DFT results

formula  space group  system  theory  remark  result
cubic barium zirconium manganese oxide (Ba₂ZrMnO₆)  Fm-3m  -  PBEsol+DMFT  not the ground state  maximum long-time d-shell magnetic moment in the paramagnetic phase 2.970 μ_B; largest instantaneous d-shell magnetic moment 3.171 μ_B
trigonal MoPtS₂Te₂  P3m1  -  PBEsol+DMFT  -  maximum long-time d-shell magnetic moment in the paramagnetic phase 2.386 μ_B; largest instantaneous d-shell magnetic moment 2.768 μ_B
orthorhombic YCo intermetallic  Cmcm  on the lattice of YGe  PBEsol+DMFT  -  maximum long-time d-shell magnetic moment in the paramagnetic phase 0.361 μ_B; largest instantaneous d-shell magnetic moment 1.504 μ_B; QP mass enhancement 1.516
orthorhombic vanadium phosphide (VP)  Pnma  -  PBEsol+DMFT  -  maximum long-time d-shell magnetic moment in the paramagnetic phase 0.172 μ_B; largest instantaneous d-shell magnetic moment 1.853 μ_B; QP mass enhancement 1.260
tetragonal iron cobalt germanide (FeCo₅Ge₂)  I4/mmm  -  PBEsol+DMFT  -  maximum long-time d-shell magnetic moment in the paramagnetic phase 2.008 μ_B; largest instantaneous d-shell magnetic moment 2.398 μ_B
WRh3  Pm-3m  -  PBEsol+DMFT  -  maximum long-time d-shell magnetic moment in the paramagnetic phase 0.085 μ_B; largest instantaneous d-shell magnetic moment 1.275 μ_B; QP mass enhancement 1.139
CuAu-type NiPt  -  -  PBEsol+DMFT  -  maximum long-time d-shell magnetic moment in the paramagnetic phase 0.331 μ_B; largest instantaneous d-shell magnetic moment 1.067 μ_B; QP mass enhancement 1.645
tetragonal NbAu₂ intermetallic  I4/mmm  -  PBEsol+DMFT  -  maximum long-time d-shell magnetic moment in the paramagnetic phase 0.159 μ_B; largest instantaneous d-shell magnetic moment 1.767 μ_B; QP mass enhancement 1.099
rhombohedral molybdenum nitride (Mo₂N)  R-3m  -  PBEsol+DMFT  -  maximum long-time d-shell magnetic moment in the paramagnetic phase 0.086 μ_B; largest instantaneous d-shell magnetic moment 1.742 μ_B; QP mass enhancement 1.130
WC-type MoP  -  +2.4% shear strain between [11-20] and [0001]  PBEsol+DMFT  -  maximum long-time d-shell magnetic moment in the paramagnetic phase 0.074 μ_B; largest instantaneous d-shell magnetic moment 1.717 μ_B; QP mass enhancement 1.090
rhombohedral copper molybdenum bromide (Cu₂MoBr₆)  R-3  -2.4% biaxial strain in the (0001) plane  PBEsol+DMFT  -  maximum long-time d-shell magnetic moment in the paramagnetic phase 2.129 μ_B; largest instantaneous d-shell magnetic moment 2.598 μ_B
rhombohedral platinum nickel silicide (PtNi₂Si₄)  R-3m  at 3 GPa  PBEsol+DMFT  -  maximum long-time d-shell magnetic moment in the paramagnetic phase 0.000 μ_B; largest instantaneous d-shell magnetic moment 0.967 μ_B; QP mass enhancement 1.040